Calculated properties

r²SCAN molecular dynamics predicts that the recoil ejection of W from the surface of initially clean W(110) with 14.2 H atoms added per nm² (kick along the outward normal to the W atom, which has 10 W-W and 3 W-H bonds to the surface and lies 1.10 Å below the highest atom, 0.85 nm² cell at 0 K, one trajectory after a recoil of 11.39 eV) has a perpendicular kinetic energy E⊥ of W at 16.19 fs of 9.96 eV, a perpendicular kinetic energy E⊥ of W at 31.59 fs of 8.29 eV, a perpendicular kinetic energy E⊥ of W at 48.99 fs of 6.58 eV, a perpendicular kinetic energy E⊥ of W at 69.98 fs of 4.62 eV, a perpendicular kinetic energy E⊥ of W at 96.1 fs of 2.84 eV and a perpendicular kinetic energy E⊥ of W at 129.1 fs of 1.67 eV.